DFT results

amorphous HfO2 with 6.7 OH per nm², reaction AsH3 → AsH2* + H*, 1.19 nm² cell, gas at 10 Pa
functional: transition-state theory on HSE06-D3(BJ)//r²SCAN+rVV10
remark: r2SCAN+rVV10 missed its lab check on sticking probabilities; one patch of a glass that a learned potential made; with estimated vibrations
base-10 logarithm of the unimolecular rate constant from the adsorbed state in s⁻¹ at 250 °C: -7.0

reaction Mo(PhEt)2* → Mo(cyclo[C(CHCH3)CHCHCHCHCH])(PhEt)* + H* on Mo(110) precovered with 9.1 NH per nm², 1.75 nm² cell, PhEt: ethylbenzene
functional: harmonic transition-state theory on RPBE//rev-vdW-DF2
remark: the layer rearranges into a higher form than its reference, and a lower one may exist; any barrier to entering the layer is left out; may be too fast, as any rise to the separated fragments isn't counted
log10(sr) at 300 °C, with sr the reactive sticking coefficient without blocking by the layer: -28.3

IrAl [Pm3̄m], free-standing (110) slab, 0.85 nm thick,, 4 atomic layers
functional: r²SCAN
N(EF): 0.376 states/(eV atom)

the third transition state in the aqueous cleavage of the Al-O bond of Al(OH)2(H2O)-OSi(OH)3 (a cluster model of a silicate of Al) by NH2OH (by its O), 3 further explicit waters, etchant at 1 mol/L, a path on which the metal first binds the new group; at this point: Al-O breaks
functional: B3LYP-D4/C-PCM
Al–O_LG distance (LG: leaving group): 2.547 Å
magnitude of the imaginary vibrational frequency: 70 cm^-1

Al₂Ti [Cmmm], 0.2 at.% excess Ti, with the a axis shorter than b
functional: RPBE + transition-state theory with r²SCAN vibrations
remark: the same calculation in r2SCAN missed its lab check on diffusion in compounds; a lower path may exist
Arrhenius activation energy of the c-axis mass-transport diffusion coefficient of complete formula units (not a tracer coefficient) at 300 °C: 2.36 eV
common logarithm of the c-axis net-transport diffusivity (not the tracer value) of whole formula units in cm²/s at 100 °C: -35.6
common logarithm of the c-axis net-transport diffusivity (not the tracer value) of whole formula units in cm²/s at 300 °C: -24.5
common logarithm of the c-axis net-transport diffusivity (not the tracer value) of whole formula units in cm²/s at 400 °C: -21.4

amorphous InGaZnO_x (In/Ga/Zn molar ratio 2/1/1), O atom (bonded to 2 In and 2 Zn; 2.49 Å from the defect) at interstitial H (charge -1; as H on metal; nearest metals Zn at 1.7 Å, In at 1.9 Å, In at 2.6 Å, Zn at 2.7 Å and In at 3.0 Å)
functional: LAK on r²SCAN geometries
remark: such values missed their lab check; a learned potential made the glass; usually not the lowest form at this charge
¹⁷O quadrupolar coupling constant C_Q: 3.00 MHz

amorphous Si₃N₄ with 4.3×10¹⁴ cm⁻² NH₂ and 4.3×10¹⁴ cm⁻² NH, reaction NH2* + imidazole → N2C3H3* + NH3, 1.16 nm² cell, gas at 10 Pa
functional: transition-state theory on rev-vdW-DF2//r²SCAN+rVV10
remark: this method missed its lab check on sticking probabilities; its edge-sharing tetrahedra may be unusually reactive; one patch of a glass that a learned potential made; other bonds change too; the slab has a lower form; with estimated vibrations
log10(r_net / s⁻¹) per site at 150 °C, competing reactions neglected: -10.6
log10(r_net / s⁻¹) per site at 250 °C, competing reactions neglected: -8.7
log10(r_net / s⁻¹) per site at 350 °C, competing reactions neglected: -7.4
log10(r_net / s⁻¹) per site at 450 °C, competing reactions neglected: -6.4

clean TiN(100) surface, reaction C2H3O2* → CH3* + CO2 at a full inhibitor layer of acetic acid (bound by AcOH → C2H3O2* + ½ H2; 5.6 per nm²), 1.78 nm² cell
functional: transition-state theory on r²SCAN+rVV10
remark: this method missed its lab check on layers' densities and losses; a higher saddle may lie on the way; with estimated vibrations
forward Arrhenius activation energy at 250 °C: 2.58 eV
common logarithm of the preexponential factor (in s⁻¹) of the forward rate constant at 250 °C: 13.3
log10[k₊ (s⁻¹)] for the forward reaction at 250 °C: -11.5
common logarithm of the rate coefficient for the reverse process (per second) at 250 °C: 9.1